PET-OMat-S (machine-learned potential) gives cubic SrF₂ (space group Fm-3m) (remark: without LO-TO splitting) a maximum zone-center phonon frequency (no LO-TO splitting) of 271 cm-1. When it is measured, the highest zone-centre phonon is 383 cm⁻¹ (fluorite, 300 K).

DFT (PBEsol) gives NiCu3 (space group P-6m2) an enthalpy of formation of 0.01 eV/atom.